Computed values

Within DD-PBE0 on HSE06 geometries, an Os atom occupying an Al lattice site (OsAl) in alpha-Al₂O₃ (R3̄c, #167) (charge -2, spin 1/2, about C1 symmetry, nucleus: Al with 6 O at 1.79 to 2.15 Å, 2.59 Å from the atom with the most spin) (remark: this charge is never the stable one; the isotropic part lacks core polarization) is found to have a ²⁷Al Fermi contact coupling A_iso of 22.0 MHz and a ²⁷Al dipolar hyperfine coupling b (A_∥ = a_iso + 2b) of 2.62 MHz.
The Ge-O pair (GeAl–ON) in 2H-AlN (charge -1, spin 1/2, about C1 symmetry, nucleus: Al with 4 N at 1.87 to 1.90 Å, 5.04 Å from the atom with the most spin) was studied in HSE06 (remark: this charge is never the stable one; the isotropic part lacks core polarization), where its ²⁷Al Fermi contact coupling A_iso equals 16.7 MHz and its ²⁷Al dipolar hyperfine coupling b (A_∥ = a_iso + 2b) equals 1.07 MHz.